Simulation summary

[r²SCAN+D3(BJ)] Bi₆TeSe₅ [P3m1, #156] (remark: doubtful: it includes the strain energy of another functional's geometry): formation energy per atom = -0.3 eV per atom
[DFT-PBEsol] Y3GaN4 [R-3m] (remark: doubtful: it includes the strain energy of another functional's geometry): formation energy per atom = -1.4 eV per atom
[DFT-PBEsol] Mo₂NbTiN₄ [Cm, #8]: formation energy per atom = -1.0 eV per atom
[DFT (LDA)] Sn6SeTe5 [P2/m] (remark: doubtful: it includes the strain energy of another functional's geometry): formation energy per atom = -0.3 eV per atom
[PET-OMat-S (machine-learned potential)] GaAl2BN4 [P3m1]: formation energy per atom = -0.9 eV per atom
[MACE-MPA-0 (machine-learned potential)] TiZrSnS₆, nanosheet: formation energy per atom = -1.0 eV per atom
[PBE+D3(BJ)] AlCuBr₄ [Cmmm, #65]: formation energy per atom = -0.9 eV per atom
[MACE-MPA-0 (machine-learned potential)] NbTaY₂O₈ [C2, #5]: formation energy per atom = -3.3 eV per atom
[DFT (r2SCAN)] GeC2O6 [C2]: formation energy per atom = -1.2 eV per atom
[DFT-PBE] Li6CO [P-6m2]: formation energy per atom = -0.4 eV per atom
[optB86b-vdW] Hf3ZrS6Se2 [Pm] (remark: doubtful: it includes the strain energy of another functional's geometry): formation energy per atom = -1.6 eV per atom
[DFT (r2SCAN)] hexagonal CuSe, P63/mmc symmetry prior to optimization (remark: doubtful: it includes the strain energy of another functional's geometry): formation energy per atom = -0.2 eV per atom; vs expt.: formation enthalpy -39.5 kJ/mol, or -0.205 eV/atom (α, 298.15 K, direct synthesis calorimetry)